orthorhombic TiSi2 [Fddd, orthorhombic], interstitial Ge (Ge_{i}) diffusion, c > b > a
functional: RPBE on r2SCAN geometries
remark: not checked against measurements
activation energy for migration in the [100] direction: 0.68 eV
migration barrier in all three dimensions: 0.88 eV
solution energy at the highest saddle point, relative to bulk Ge: 3.33 eV

gaseous Zr(SH)4, name: tetrakis(sulfanyl)zirconium
functional: ωB97M-V without VV10//ωB97X-D3(BJ)
remark: not checked against measurements
mean static electronic polarizability ⟨α⟩: 19.7 Å³

step in which adsorbed AlI3 and adsorbed NiCl2 react to give adsorbed AlClI3 and adsorbed NiCl on Al/Ni-terminated NiAl(110)
functional: r2SCAN+rVV10//rev-vdW-DF2
remark: the same calculation in rev-vdW-DF2 missed its lab check; close to its periodic image, so may depend on the cell's size; only an estimate, as no saddle converged; further bonds break past the saddle
activation barrier from reactants adsorbed at infinite separation: 0.26 eV

(11-20) 180° domain wall in wurtzite Al0.917Gd0.083N, armchair domain wall, single random-alloy snapshot (240 sites)
functional: r2SCAN on r2SCAN+rVV10 geometries
remark: not checked against measurements
domain wall energy: 233 mJ/m²
mean domain-wall motion barrier (rigid planar wall, one step): 277 mJ/m²

bare NiSi(010), in the setting Pnma, whose b is the shortest axis, surface Si atom (bonded to 4 Ni and Si, and to Mo of the adsorbate; level with the adsorbate-free surface's top heavy atom) beside reacted Mo(CO)6 (split into C5MoO5 (on Ni and Si) and CO (on Ni)), coverage 0.89 per nm²
functional: r2SCAN ΔSCF on r2SCAN+rVV10 geometries
remark: its lab check passed, but had no case like this; the thin slab distorts; the surface is metastable, as it has a lower form; other products may be lower
Si 2p3/2 binding energy (referenced to the Fermi level, calibrated to one measured line): 99.33 eV
ΔE_B(Si 2p3/2) relative to the substrate line: -0.23 eV
initial-state Si 2p3/2 chemical shift referenced to the substrate signal: -0.08 eV
screening component of the substrate-referenced silicon 2p3/2 binding-energy shift: -0.15 eV

Ta_W in free-standing monolayer Janus 2H-WSSe
functional: DFT-HSE06
remark: not checked against measurements
ΔH_f of the neutral defect from bcc Ta and bcc W: -0.62 eV

AlH2F(ads) → AlH2(ads) + F(ads) on Al-terminated γ-TiAl(110)
functional: harmonic transition-state theory on r2SCAN+rVV10//rev-vdW-DF2
remark: the same calculation in rev-vdW-DF2 missed its lab check on barriers; the slab's lower magnetic state isn't used
common logarithm of the rate constant of the back reaction in s⁻¹ per site, at 300 °C and unit coverages: 11.6
log10 of the reactive sticking coefficient at 300 °C: 0.0

gaseous In(OAc)2, name: bis(acetato)indium
functional: binary-encounter-Bethe (BEB) theory on Hartree-Fock orbitals with an ωB97M-V threshold
remark: not checked against measurements
Maxwellian-averaged ionization rate coefficient at an electron temperature of 2 eV: 3e-16 m³/s
Maxwellian-averaged ionization rate coefficient at an electron temperature of 3 eV: 2.3e-15 m³/s
Maxwellian-averaged ionization rate coefficient at an electron temperature of 5 eV: 1.6e-14 m³/s
Maxwellian-averaged ionization rate coefficient at an electron temperature of 10 eV: 9.3e-14 m³/s